DFT (r2SCAN) gives Rh3Pt4 in Immm (+2.4% uniaxial strain along [001]) a distance from Rh to its farthest first-shell neighbor of 2.874 angstrom and a mean lateral strain ε_lat of -0.835 %.